Calculated properties

## a-InGaZnO4 (low density, 5.24 g/cc), 11 O atoms (those within 4 Å of the defect) at interstitial H (charge -1; as H on metal; nearest metals Zn at 1.8 Å, In at 1.9 Å, In at 2.8 Å, Ga at 2.8 Å and In at 3.1 Å)
r²SCAN results
remark: not checked against measurements; a learned potential made the glass; usually not the lowest form at this charge; without the cell's charged background, about 0.2 eV higher per unit of positive charge
mean initial-state O 1s binding-energy shift (relative to the same atoms without the defect): -0.03 eV